Simulation summary

Formula	Case	Theory	Remark	s-orbital spin population in the atom's PAW sphere [electrons]	Spin-up minus spin-down p occupancy of the atom's PAW sphere [electrons]
low-density amorphous InGaZnO4 (5.53 g/cm³)	O atom (neighbours Ga at 2.12 Å (which has 5 O), In at 2.12 Å (6 O), In at 2.17 Å (5 O), In at 2.18 Å (4 O); 3.75 Å from the defect) at an O vacancy with one H 2.6 Å away (charge 0; as H on metal; the missing O was bonded to 4 In; the metals nearest to the vacant site are In at 2.1 Å, In at 2.2 Å, In at 2.6 Å, In at 2.7 Å and Ga at 3.6 Å)	HSE06 on r2SCAN geometries	a learned potential made the glass; this form is never the stable one in HSE06	0.004	0.051